| formula | symmetry | case | observed | theory | remark | result |
|---|---|---|---|---|---|---|
| CuCrV2O6 | C2 | - | - | PBE+U | - | volume per atom 10 Å³/atom |
| BP | P6_3/mmc, No. 194 | - | - | GFN1-xTB (tight binding) | doubtful: it relaxed to a cell whose proportions differ from the given one's by over 8% | DOS within ~0.2 eV of EF 0.455 states/eV per atom; average Fermi velocity 8.795 10⁵ m/s; energy relative to zinc blende 1082 meV/atom |
| Sc3In2AlN6 | C2/m, No. 12 | - | - | LDA | - | me* 0.56 m_e |
| Sc6AlN7 | C2/m, No. 12 | - | - | PBE | - | lattice parameter a 9.957 Å; cell parameter along the b axis 4.480 Å; lattice parameter c 7.042 Å; D_calc 4.216 g/cm3; average nearest-neighbor distance ⟨dNN⟩ 2.191 Å; β (conventional cell) 98.15 deg |
| MnP-type PtGe | Pnma | +0.8% biaxial strain in the (001) plane | - | PBEsol | - | DOS within ~0.2 eV of EF 0.239 states/eV per atom; E_strained − E_unstrained 1.354 meV/atom; mean biaxial stress (tension positive) 1.867 GPa |
| LiCuIn2Te4 | I-4 | - | - | PBE0+D4 | - | computed minimum direct band gap 1.993 eV |
| BaAl2HfO6 | R32 | at 6 GPa | - | PBE | - | relative volume variation -3.501 % |
| CdI2-type MgCl2 | - | - | - | LDA | - | mh* (harmonic average over directions) 1.024 m_e |
| zinc-blende AlP | F-43m | - | Knoop hardness 500 kgf/mm² (zincblende, 300 K), Debye temperature 687 K (300 K) | PBEsol+D3 | - | isotropic Poisson ratio (VRH) 0.280; theoretical Vickers hardness (Hv, empirical model) 6.812 GPa; polycrystalline P-wave velocity 7.899 km/s; shear sound speed (polycrystalline) 4.367 km/s; Debye temperature (elastic) 530.7 K |
| PbGe | P6_3/mmc, No. 194 | at 4.5 GPa | - | LDA | - | volume per atom 23 Å³/atom |
| Li2GeMoO6 | R-3, No. 148 | - | - | PBEsol | - | static dielectric constant 45 |
| GaAlAsSb | R3m, No. 160 | (10-10) biaxial strain, ε = -1% | - | PBEsol | - | lattice parameter c 20.30 Å; D_calc 4.792 g/cm3; average nearest-neighbor distance ⟨dNN⟩ 2.501 Å; distance from arsenic to the closest atom in its first coordination shell 2.458 Å; first-shell As bond distance (max.) 2.517 Å; out-of-plane strain ε⊥ for the (10-10) orientation 0.664 % |